- Zn2SnO4 (P4122) with W at 3.12% of the Zn positions and a dopant density of 7.7×10^20 cm^-3, r2SCAN cell dimensions of the dopant-free crystal, periodic neutral dopants on 6-coordinate sites with O ligands, local point group 2, spin-orbit effects excluded: TASK on r2SCAN geometries (remark: not checked against measurements; one dopant per cell can't show mixed charge states) free-electron-to-donor ratio n/N_D 1
- reaction Cu(iPr-amd)* → Cu* + iPr-amd* on Al/Cu-terminated θ-CuAl2(101), iPr-amd: N,N'-diisopropylacetamidinate: RPBE//rev-vdW-DF2 (remark: this method puts whole depositions too far uphill) ΔE_r (each adsorbed species calculated separately) -0.07 eV